{"compound": "Pd4CuAl", "space_group": "Cmmm", "method": "r2SCAN meta-GGA", "CIELAB lightness L*": 81, "a* coordinate in CIELAB color space": 2, "b* coordinate in CIELAB colour space": 6, "CIE 1976 a,b chroma": 6}
{"compound": "BaYPt2P2", "space_group": "No. 164", "method": "r2SCAN meta-GGA", "N(EF) with SOC [per eV per atom]": 0.20}
{"compound": "ScAm6O12", "space_group": "No. 148", "method": "r2SCAN meta-GGA", "elastic constant C15 [GPa]": 4.8}
{"compound": "La2Ir3PtSi4", "space_group": "No. 115", "method": "r2SCAN meta-GGA", "number of 5d electrons per lanthanum atom in filled states": 2.3, "EF-referenced center of mass of the occupied La 5d partial DOS [eV]": -3.03, "number of 4f electrons per lanthanum atom in filled states": 0.2, "EF-referenced center of mass of the occupied La 4f partial DOS [eV]": -2.20, "number of 5d electrons per iridium atom in filled states": 8.1, "EF-referenced center of mass of the occupied Ir 5d partial DOS [eV]": -3.26}
{"compound": "TlCuUTe4", "space_group": "P21/m", "method": "r2SCAN+rVV10", "formation energy per atom [eV per atom]": -0.53}
{"compound": "Tl2Cd3F8", "space_group": "No. 12", "method": "r2SCAN meta-GGA", "average QTAIM atomic volume of Tl [Å^3]": 32.2, "average QTAIM atomic volume of Cd [Å^3]": 14.9, "average QTAIM atomic volume of F [Å^3]": 16.4}
{"compound": "FeB2O4", "space_group": "No. 2", "method": "r2SCAN+U", "elastic constant C24 [GPa]": 18.1, "elastic constant C25 [GPa]": -29.0, "elastic constant C26 [GPa]": -30.2, "elastic constant C34 [GPa]": -7.0, "elastic constant C35 [GPa]": -13.0, "elastic constant C36 [GPa]": -11.7}
{"compound": "Ti3VS6", "space_group": "R-3", "method": "r2SCAN meta-GGA", "ρ × λ (worst axis) [×10⁻¹⁶ Ω m²]": 107}